First-principles data

[DFT (PBEsol)] Sn4Cd3PbSe2Te6 (Pm, monoclinic): mass density = 7.055 g/cm^3, mean distance to the closest neighbouring atom = 3.002 angstrom, lattice parameter a = 7.509 angstrom, unit-cell edge length b = 4.342 angstrom, c-axis lattice parameter = 14.25 angstrom, lattice angle β of the conventional cell = 100.1 °